r2SCAN predicts that a Zn atom (bonded to 4 O; 3.69 Å from the defect) at an O vacancy holding one H (charge -1; as H on metal; the missing O was bonded to 3 In; nearest metals In at 1.8 Å, In at 2.0 Å, In at 3.0 Å, In at 3.5 Å and Zn at 3.5 Å) in a-In-Zn-O (cation ratio In:Zn = 2:1) (remark: such values missed their lab check; a learned potential made the glass; it may ionize in a larger cell; metals trap two of the electrons, and in HSE06 such forms are almost never as stable as charge +1; includes a lasting rearrangement of the glass) has a C_Q(⁶⁷Zn) of -29.1 MHz and a ηQ of 0.67. HSE06 predicts that Pd(Hf) in HZO (HfZrO₄) (space group P1̄, triclinic) (ordered alloy, chemical potentials referenced to the elemental phases) (remark: a hybrid suits this metal reservoir poorly; not checked against measurements) has an energy of formation for net charge -4 with the electron chemical potential at the VBM of 25.26 eV. r2SCAN gives an O atom (of a hydroxyl; neighbours Zn at 1.91 Å (which has 4 O), Zn at 1.99 Å (4 O), Ga at 2.35 Å (5 O); H at 0.993 Å; 0.99 Å from the defect) at interstitial H (charge +1; as a hydroxyl; nearest metals Zn at 2.2 Å, Zn at 2.5 Å, Ga at 2.7 Å, Zn at 2.7 Å and Ga at 2.8 Å) in a-Ga-Zn-O (cation ratio Ga:Zn = 1:1) (remark: not checked against measurements; a learned potential made the glass; includes a lasting rearrangement of the glass; without the cell's charged background, about 0.2 eV higher per unit of positive charge; with the core hole its sign may differ) a ΔEB(O 1s, initial state) with respect to the pristine-film O average of 0.56 eV and an O 1s binding energy shift without final-state effects, relative to the same atom in the absence of the defect of 0.85 eV. r2SCAN gives a N(O)-V(O) pair in bixbyite indium oxide (space group Ia3̄, cubic) (N↑ − N↓ equivalent to 1 μB at q = +2 and 0 μB at q = +1, higher-lying local minimum at q = +2) (remark: one charge is never the lowest (negative U); from an extrapolated curve; such barriers missed their lab check, and real ones can be far lower) an Eb (Marcus), electron capture, q = +2 of 0.20 eV. RPBE//r2SCAN+rVV10 predicts that the reaction F(g) → F(surface) on Si(111) terminated with 1 ML F (one per top Si atom) and carrying an extra 6.9 F/nm² (1.15 nm² slab cell) (remark: r2SCAN+rVV10 missed its lab check on metals; a rebuilt layer, which a real surface needn't reach) has a mean differential reaction energy over the range from zero to this coverage of -4.41 eV. PBEsol ΔSCF on r2SCAN+rVV10 geometries gives a surface Al atom (bonded to 3 N, and to P of the adsorbate; 1.7 Å below the adsorbate-free surface's top heavy atom) beside intact adsorbed PH3 on AlN(0001) with 3/4 ML of F (1 ML = one per top-layer Al atom) (1.00 nm⁻² coverage) (remark: its lab check passed, but had no case like this; the slab has an unscreened polarization field; the slab's own field lowers the top's lines by roughly 0.55 eV against the substrate's; its calibration, in a metal, may not carry over; a bond of the surface opens) an EB(Al 2p3/2) (adsorbate-free surface E_vac = 0, calibrated to one experimental line) of 79.90 eV. TASK predicts that an O vacancy near the interface of m-ZrO₂(001) on a-SiO₂ (site bonded to 3 Zr atoms, 3.5 Å on the monoclinic ZrO₂ side of interface 2) (remark: one site in one model; shallow levels aren't counted; the defect moves or rebonds away from this site; a nearby site is lower; a lower state of another sort isn't counted) has a favoured charge state with the Fermi level at the valence band edge of monoclinic ZrO₂ of 2 e and a q_stable (EF at CBM of m-ZrO₂) of 0.00 e. PBEsol gives a single Mn adatom on 1L-MoS₂ (unreacted with the surface) (remark: the same calculation in r2SCAN+rVV10 missed its lab check) an Eb = E_slab + E_atom − E_slab+atom of 1.66 eV. r2SCAN gives P at the fcc Cu Σ13 (510)[001] symmetric tilt boundary (areal solute density 1/0.98 nm⁻²) (remark: not checked against measurements) a solute segregation energy at the as-cleaved fracture surface, no redistribution to more stable sites, relative to a substitutional site in bulk Cu (negative means attraction to the surface) of -1.59 eV. r2SCAN+rVV10 predicts that Co_4 on O-terminated TiN(111) (O filling the next N layer's sites, H on 1/3 of the O) (lowest-energy non-flat-lying structure) (remark: an idealized termination) has a shortest Co-Co distance in the cluster of 2.17 Å, a shortest bond length to surface O of 1.85 Å, a total Bader charge of the cluster of 0.84 e, a cluster net spin magnetic moment from Hirshfeld analysis of 8.7 μB and a cluster–support adhesion energy, E_adh (gas-phase cluster fixed in the adsorbed geometry as reference, positive for binding) of 3.56 eV. r2SCAN+rVV10 predicts that tetragonal (P42/nmc) Hf0.5Zr0.5O2 with Be on 3.12% of the cation sites and compensating vacancies on 1.56% of the O sites (clamped to the polar phase's (001) plane at +2% biaxial strain, in its own lowest orientation, one quasi-random Zr16Hf15BeO63 cell) (remark: this method missed its lab check; the tetragonal cell is distorted, and is tetragonal only on average) has a total energy difference with respect to the Pca2_1 ferroelectric film of 18.2 meV per formula unit. PBEsol gives vacancy-compensated Li-doped Pca2₁ Hf₀.₅Zr₀.₅O₂, Li on 6.25% of cation sites and vacancies on 4.69% of O sites (zero pressure, single Hf₁₅Zr₁₅Li₂O₆₁ SQS realization, uniform (no nucleation or domain walls) switching via Pbcm with through-plane O displacement past the cations) (remark: the same calculation in r2SCAN+rVV10 missed its lab check; the polar phase is strongly distorted; real films switch at far lower fields) an intrinsic coercive field from max. dE/dP along the path, forward switching of 21.1 MV/cm and an Ec (intrinsic, max. path slope, backward) of 15.7 MV/cm. HSE06 on r2SCAN geometries predicts that MgZnO2 (Pmc21) with Sb on 6.25% of the Mg sites (1.3×10²¹ cm⁻³) (ordered alloy, periodic array of neutral dopants, at the undoped r2SCAN lattice, site symmetry m, no spin-orbit coupling) (remark: this method missed its lab check; another form is close in energy, and other methods may prefer it) has a calculated ΔEg (undoped host, same electron density, jellium background) of -0.164 eV, a shift of the absorption edge to higher energy in the dopant-free host with the same number of extra electrons in jellium of 0.994 eV, an electron optical mass in the jellium-doped pure host at equal carrier density of 0.473 m0 and an unscreened ωp of the jellium-compensated pristine host at equal electron concentration of 1.96 eV. HSE06 predicts that interstitial H next to interstitial O in monoclinic HfO2 (space group P21/c) (net spin 1 μB at charge -2 and 0 μB at charge -3, in a metastable form at charge -2) (remark: one charge is never the lowest (negative U); the pair isn't bound at some charges; the host also self-traps holes; such energies were too low in their lab check) has a vertical transition energy for radiative hole capture, initial charge state -3 of 1.29 eV and a vertical hole photoionization energy of the defect in charge state -2 of 4.89 eV. r2SCAN-D4//ωB97X-D3(BJ) predicts that the gas-phase ligand exchange MoCp(CO)2(NO) + Al(CH3)3 → Mo(CH3)(CO)2(NO) + Al(CH3)2Cp (remark: not checked against measurements) has a molar reaction enthalpy ΔrH at T = 298 K of 217.3 kJ mol⁻¹. harmonic transition-state theory on RPBE//rev-vdW-DF2 predicts that the reaction CHC* → C2* + H* on Rh(100) has a log10 k_fwd (s⁻¹) at 200 °C of -2.1, a log10 k_fwd (s⁻¹) at 300 °C of 0.6, a log10 k_fwd (s⁻¹) at 400 °C of 2.5 and a log10 of the reverse rate constant in s⁻¹ at 300 °C, per site at unit coverages of 7.0.